Computed values

crystal; case; functional; remark; result
the gas-phase protolysis NbH3Cp2 + HCl → NbH3CpCl + CpH; -; r²SCAN-D4//ωB97X-D3(BJ); the same calculation in ωB97M-V missed its lab check on transition metals' reaction enthalpies; reaction enthalpy at 298 K 72.4 kJ/mol
gas-phase dissociative electron attachment e⁻ + Cr(CO)4(CNMe) → Cr(CO)4 + CNMe⁻ (as loosely held pieces); CNMe: methyl isocyanide; PBE0-D3(BJ)//ωB97X-D3(BJ); not checked against measurements; thermochemical threshold energy at 0 K 2.28 eV
gallium nitride; Fe interstitial, most stable configuration on the diffusion path; PBEsol; "a rival form or path lies close; the supercell may bias an open shell's anisotropy; not checked against measurements"; "lowest principal value of the elastic dipole (positive if it expands the crystal) (charge +1, Fermi level at the valence band top) 16.3 eV; middle principal value of the elastic dipole (positive if it expands the crystal) (charge +1, Fermi level at the valence band top) 17.6 eV; highest principal value of the elastic dipole (positive if it expands the crystal) (charge +1, Fermi level at the valence band top) 18.8 eV"
first intermediate in the aqueous cleavage of the Ge-O bond of Ge(OH)3-OSiH3 (a cluster model of SiGe's oxide) by HF; "4 further explicit waters, etchant at 1 mol/L, associative path; at this point: adduct"; ωB97M-V/SMD//B3LYP-D4; -; "Ge-O Wiberg bond order (bond to the leaving group) 0.56; intrinsic atomic orbital charge on the central Ge 1.76 e; intrinsic atomic orbital charge on the leaving O -0.99 e; Ge-F Wiberg bond order (new bond) 0.45"
m-hafnium oxide; defect pair of a Sc-on-Hf substitution and a C-on-O substitution, charge +2, spin 1/2, on the O site with 3 Hf at a mean 2.08 Å, about C1 symmetry, nucleus: Hf with 6 O at 2.07 to 2.20 Å and 1 C at 2.29 Å, 2.29 Å from the atom with the most spin; DD-PBE0 on HSE06 geometries; the isotropic part lacks core polarization; "isotropic ¹⁷⁷Hf hyperfine coupling a 37.6 MHz; axial ¹⁷⁷Hf hyperfine coupling b (A∥ = a + 2b) 11.9 MHz"
amorphous indium gallium zinc oxide with an atomic ratio of In:Ga:Zn = 1:2:1; "O atom (neighbours Ga at 1.85 Å (which has 4 O), Ga at 1.86 Å (5 O), Zn at 2.08 Å (4 O); 3.37 Å from the defect) at an O vacancy with one H 3.9 Å away (charge -1; as H on metal; the missing O was bonded to 1 In and 2 Ga; the metals nearest to the vacant site are In at 1.4 Å, Ga at 1.7 Å, Zn at 2.2 Å, Ga at 2.8 Å and Zn at 3.6 Å)"; HSE06 ΔSCF on r²SCAN geometries; "not checked against measurements; a learned potential made the glass; metals trap two of the electrons, and in HSE06 such forms are almost never as stable as charge +1; without the cell's charged background, about 0.2 eV higher per unit of positive charge"; core-level O 1s binding-energy shift (relative to its element's mean in the defect-free film) -0.08 eV
bare Pt(111); "C atom (bonded to 3 H and Si; one of 3 alike) of intact adsorbed SiMe3(NMe2), coverage 0.94 per nm²"; RPBE ΔSCF on r²SCAN+rVV10 geometries; not checked against measurements; core-level C 1s binding-energy shift (relative to C bonded to 3 H and Si in gaseous SiMe3(NMe2), after adding the adsorbate-free surface's work function) -0.44 eV
surface-hydroxylated m-ZrO2(-111) (4.5 OH_br/nm²); intact adsorbed CF3COOH, areal coverage of 0.75 per square nanometer; r²SCAN on r²SCAN+rVV10 geometries; "at best metastable, as a reacted form is lower; a bond of the surface opens"; shift of the vacuum level by the adsorbate (relative to the adsorbate-free surface) 0.44 eV
amorphous indium zinc oxide with an atomic In:Zn ratio of 1:1; "O atom (bonded to 3 In and 1 Zn; 2.87 Å from the defect) at an O vacancy holding two H (charge +2; as one H on metal and a hydroxyl; the missing O was bonded to 3 In and 1 Zn; nearest metals Zn at 1.8 Å, In at 2.2 Å, In at 2.3 Å, In at 2.8 Å and In at 3.0 Å)"; HSE06 on r²SCAN geometries; "such values missed their lab check; a learned potential made the glass"; quadrupole coupling C_Q of ¹⁷O -0.98 MHz
amorphous gallium zinc oxide with an atomic Ga:Zn ratio of 1:2; "O atom (bonded to 2 Ga and 2 Zn; 3.32 Å from the defect) at an O vacancy holding one H (charge -1; as H on metal; the missing O was bonded to 2 Ga and 1 Zn; nearest metals Zn at 1.8 Å, Ga at 1.9 Å, Ga at 2.1 Å, Zn at 2.7 Å and Ga at 3.4 Å)"; LAK on r²SCAN geometries; "such values missed their lab check; a learned potential made the glass; metals trap two of the electrons, and in HSE06 such forms are almost never as stable as charge +1"; quadrupole coupling C_Q of ¹⁷O -1.51 MHz
sapphire (alumina); defect pair of a Si-on-Al substitution and a C-on-O substitution, most favourable atomic arrangement for each defect charge; HSE06; "the supercell may bias an open shell's anisotropy; not checked against measurements"; "transition level above the valence band top at a hydrostatic volume change of -1.5% (0/-1) 4.826 eV; transition level above the valence band top at a hydrostatic volume change of +1.5% (0/-1) 4.723 eV; transition level above the valence band top at -2% biaxial strain in the (001) plane (0/-1) 4.842 eV; transition level above the valence band top at +2% biaxial strain in the (001) plane (0/-1) 4.504 eV; transition level above the valence band top at -1% strain under uniaxial stress along [100] in the most favourable orientation (0/-1) 4.771 eV; transition level above the valence band top at +1% strain under uniaxial stress along [100] in the most favourable orientation (0/-1) 4.722 eV"
Mg/Hf co-doped zinc-blende AlN (12.5% Mg and 12.5% Hf, as fractions of cation sites); fully relaxed Al36Mg6Hf6N48 supercell, one special quasi-random structure; PBEsol; not checked against measurements; energy relative to the wurtzite phase 34.1 meV per formula unit
gaseous TaCl2(OMe); name: dichloro(methoxo)tantalum; G0W0@ωB97X-D3(BJ)//ωB97X-D3(BJ); "not checked against measurements; spin-contaminated"; "binding energy of occupied level 7 (counted from the highest, with levels of like energy grouped) 13.5 eV; binding energy of occupied level 8 (counted from the highest, with levels of like energy grouped) 13.8 eV; binding energy of occupied level 9 (counted from the highest, with levels of like energy grouped) 16.6 eV; binding energy of occupied level 10 (counted from the highest, with levels of like energy grouped) 17.0 eV; binding energy of occupied level 11 (counted from the highest, with levels of like energy grouped) 23.2 eV; binding energy of occupied level 12 (counted from the highest, with levels of like energy grouped) 24.8 eV"
interstitial H near the SiO2/Si(111) interface; depth of 0.8 Å in amorphous SiO2 from interface 2, 1 O neighbor(s) in charge state +1, 1 Si neighbor(s) in charge state -1; HSE06; "one site in one model; its rebonding leaves an atom further out short of a bond; this method missed its lab check"; effective correlation energy U (charge 0) -0.01 eV
zircon-type hafnium silicate; defect pair of a Ti-on-Hf substitution and a P-on-Si substitution, charge -3, spin 1, about C1 symmetry, nucleus: O with 1 P at 1.56 Å and 1 Hf at 2.05 Å, 2.83 Å from the atom with the most spin; HSE06; -; "isotropic ¹⁷O hyperfine coupling a -11.8 MHz; axial ¹⁷O hyperfine coupling b (A∥ = a + 2b) -2.21 MHz; quadrupole coupling eQVzz/h of ¹⁷O -5.93 MHz; field-gradient asymmetry η 0.11; net spin on the atom (in its Voronoi cell) 0.034 electrons; net s spin on the atom (in its PAW sphere) 0.003 electrons"
reaction MoHCp(CO)3* → MoH(CO)3* + (Cp)* on Mo(110) precovered with 9.1 NH per nm²; cell cross-section 1.75 nm^2; harmonic transition-state theory on RPBE//rev-vdW-DF2; "an adsorbed state may be short-lived; it may split as it lands; the layer has a lower arrangement that the search missed; the barrier may be far too high, as the path may not begin at the reactant's lowest pose; only an estimate, as no saddle converged; may be too fast, as any rise to the separated fragments isn't counted"; "log10 of the forward rate constant in s⁻¹ (200 °C) -14.7; log10 of the forward rate constant in s⁻¹ (300 °C) -9.5; log10 of the forward rate constant in s⁻¹ (400 °C) -5.8"